DFT results

At the SevenNet-0+D3(BJ) (machine-learned potential) level, InSeF in #12 shows a lowest optical phonon at the zone centre (negative if imaginary) of 58.99 cm⁻¹. According to PET-OMat-S (machine-learned potential), MgSn3N in #221 has a lowest optical phonon at the zone centre (negative if imaginary) of -214.4 cm⁻¹. According to PET-OMat-S (machine-learned potential), YRu3AlBi in #187 has a lowest optical phonon at the zone centre (negative if imaginary) of -72.82 cm⁻¹. According to MACE-MPA-0 (machine-learned potential), V2WFe2 in #166 has a lowest optical phonon at the zone centre (negative if imaginary) of 137.3 cm⁻¹. According to PET-OMat-S (machine-learned potential), TaMoV2GeSi in #6 has a lowest optical phonon at the zone centre (negative if imaginary) of 89.37 cm⁻¹. At the WC level, ordered Li3As0.5Sb0.5 in #187 shows a lowest optical phonon at the zone centre (negative if imaginary) of 68.23 cm⁻¹. According to PET-OMat-S (machine-learned potential), Mn3FeCo4 in #47 has a lowest optical phonon at the zone centre (negative if imaginary) of 113.9 cm⁻¹. At the MACE-MPA-0 (machine-learned potential) level, AgAlPbO4 in I-4 shows a lowest optical phonon at the zone centre (negative if imaginary) of 35.87 cm⁻¹. According to PET-OMat-S (machine-learned potential), Ni4ZnGaN2 in #187 has a lowest optical phonon at the zone centre (negative if imaginary) of 69.50 cm⁻¹. At the GGA-PBEsol level, beta-CuCNS in #186 (under uniaxial strain of -2.4% in the [1-100] direction) shows a lowest optical phonon at the zone centre (negative if imaginary) of 18.02 cm⁻¹, a mean electronic relative permittivity of 5.027 and a long-wavelength refractive index (mean over directions) of 2.242. At the EAM (force field) level, MgTi3Fe8 in R3m shows a lowest optical phonon at the zone centre (negative if imaginary) of 117.4 cm⁻¹. According to GGA-PBEsol, CaMgPd2Si2 in #164 has a lowest optical phonon at the zone centre (negative if imaginary) of 83.91 cm⁻¹. At the HSE06 level, La2SiO2 in #139 shows a lowest optical phonon at the zone centre (negative if imaginary) of 107.8 cm⁻¹. According to r²SCAN, TiZnPb2 in P4/mmm has a lowest optical phonon at the zone centre (negative if imaginary) of -40.39 cm⁻¹. According to Stillinger-Weber (force field), Cd3HgS2Te2 in R3m has a lowest optical phonon at the zone centre (negative if imaginary) of 36.47 cm⁻¹. At the GGA-PBEsol level, RbUO3Cl in #11 shows a lowest optical phonon at the zone centre (negative if imaginary) of 37.23 cm⁻¹, a mean electronic relative permittivity of 3.637 and a long-wavelength refractive index (mean over directions) of 1.907.